Calculated properties

Q: What does r2SCAN+rVV10 give for ScTe [P-6m2]?
A: The net spin moment is 0.43 Bohr magnetons per atom.

Task: estimate the DFT (r2SCAN) result for PbBrF [#62].
Answer: net spin moment 0.00 Bohr magnetons per atom

Task: estimate the r2SCAN+rVV10 result for Se<sub>9</sub>S [#152].
Answer: net spin moment 0.00 Bohr magnetons per atom

Q: What does DFT (r2SCAN) give for Ba<sub>4</sub>CaTiNb<sub>2</sub>O<sub>12</sub> [#186]?
A: The net spin moment is 0.00 Bohr magnetons per atom.

Task: estimate the r2SCAN+rVV10 result for GeAs<sub>4</sub>Se<sub>8</sub> [#216].
Answer: net spin moment 0.00 Bohr magnetons per atom

Q: What does r2SCANh give for ZnTeO3 [Pnma]?
A: The net spin moment is 0.00 Bohr magnetons per atom.

Q: What does DFT (r2SCAN) give for B<sub>5</sub>CN<sub>4</sub> [#51]?
A: The net spin moment is 0.00 Bohr magnetons per atom.

Task: estimate the DFT (r2SCAN) result for WOI<sub>4</sub> [#87].
Answer: net spin moment 0.00 Bohr magnetons per atom

Q: What does PBE0 give for Ca<sub>2</sub>ZrTiSi<sub>2</sub>O<sub>10</sub> [#2]?
A: The net spin moment is 0.00 Bohr magnetons per atom.

Q: What does hybrid DFT (HSE06) give for Cs<sub>2</sub>Mg<sub>2</sub>(SO<sub>4</sub>)<sub>3</sub> [#198]?
A: The net spin moment is 0.00 Bohr magnetons per atom.

Task: estimate the hybrid DFT (HSE06) result for Ba3SrO4 [R3m].
Answer: net spin moment 0.00 Bohr magnetons per atom

Q: What does DFT (r2SCAN) give for Cu2Te2Se [P-1]?
A: The net spin moment is 0.00 Bohr magnetons per atom.

Task: estimate the r2SCAN+rVV10 result for VTcN<sub>4</sub>H<sub>4</sub> [#51].
Answer: net spin moment 0.00 Bohr magnetons per atom

Q: What does DFT (r2SCAN) give for CoS [#216]?
A: The net spin moment is 0.00 Bohr magnetons per atom.

Task: estimate the r2SCANh result for Sr<sub>3</sub>Cd<sub>3</sub>Sb<sub>4</sub> [#220].
Answer: net spin moment 0.00 Bohr magnetons per atom

Task: estimate the r2SCAN+rVV10 result for Al<sub>2</sub>SbAs [#115].
Answer: net spin moment 0.00 Bohr magnetons per atom